## InTlCo3O8 (Cm, #8)
r2SCAN results
mean separation ⟨d⟩ between indium and its 6 closest neighbors: 2.199 Å
mean separation ⟨d⟩ between thallium and its 6 closest neighbors: 2.262 Å

## Cu2MgSiSe3Te (010) surface (Cm, #8), t_film = 4.1 Å
PBEsol results
electron affinity (EA): 3.82 eV